First-principles data

[DFT-PBEsol] Zn2GaNO2 (Cmc21), (100) surface, 14.4 Å film: electron affinity = 4.4 eV
[HISS] In5P2As3 (#119), (100) facet, 6.4 Å thick: electron affinity = 4.4 eV
[DFT-PBEsol] LiMgBN2 (#119), (100) facet, 7.6 Å thick: electron affinity = 2.3 eV
[DFT (r2SCAN)] Li2PtH6 (#225), (111) facet, 11.4 Å thick: electron affinity = 2.8 eV
[HSEsol] TiSnPtS6 (#146), 2D sheet, 2 layers thick (remark: doubtful: the cells may differ in a second way, such as a distortion that only some of them made, so their differences needn't come from the stated change): electron affinity = 5.4 eV
[DFT (LDA)] BaCaCdAs2 (#36), (100) facet, 4.4 Å thick: electron affinity = 2.1 eV
[hybrid DFT (HSE06)] In4P3As (R3m), (11-20) surface, 8.4 Å film: electron affinity = 3.7 eV
[DFT-PBEsol] CsBH4 (#216), (110) facet, 12.8 Å thick: electron affinity = 1.1 eV
[HISS+SOC] IrInO4 (P2/c), (001) surface, 5.3 Å film (remark: doubtful): electron affinity = 5.4 eV
[optB86b-vdW] SbAsTe3 (#12), 2D sheet, 2 layers thick: electron affinity = 4.4 eV
[DFT (r2SCAN)] SnGe3 (#63), (001) facet, 4.2 Å thick hydrogen-passivated film: electron affinity = 3.1 eV
[hybrid DFT (HSE06)] RbKZn2P2 (P-3m1), (11-20) surface, 8.1 Å film: electron affinity = 2.0 eV
[hybrid DFT (HSE06)] BaOsF6 (#166), (11-20) facet, 3.8 Å thick: electron affinity = 4.0 eV
[hybrid DFT (HSE06)] 2H-Si, (10-11) facet, 13.2 Å thick hydrogen-passivated film: electron affinity = 3.6 eV
[DFT-PBEsol] Sr2BiI, (11-20) film, about 10 Å thick (on the ordered crystal's own axes), with As for the outermost Bi: electron affinity = 2.4 eV
[DFT (r2SCAN)] Sr2ScO3Cl (#129), (100) facet, 4.1 Å thick: electron affinity = 1.7 eV
[hybrid DFT (HSE06)] Ge2Si (#4), (100) facet, 11.7 Å thick hydrogen-passivated film: electron affinity = 3.5 eV
[HSE06+D3] SnPt2S2Se4 (#12), 2D sheet, 2 layers thick: electron affinity = 4.5 eV
[HSE06+D3] Mg2SeI2 (#166), 2D sheet, 3 layers thick: electron affinity = 3.2 eV
[r2SCAN+rVV10] Mg2SnSiP4 (#82), (100) facet, 14.5 Å thick: electron affinity = 3.8 eV
[hybrid DFT (HSE06)] CuAsSe (#62), (100) facet, 11.6 Å thick (remark: doubtful): electron affinity = 4.5 eV
[hybrid DFT (HSE06)] Ga3AlP2Sb2 (#156), (11-20) facet, 8.2 Å thick: electron affinity = 3.6 eV
[DFT (r2SCAN)] Hg5S2Se2Te (#119), (100) facet, 8.7 Å thick: electron affinity = 4.7 eV
[r2SCAN+D4] Mg3SSe2 (#71), (100) facet, 9.5 Å thick: electron affinity = 3.4 eV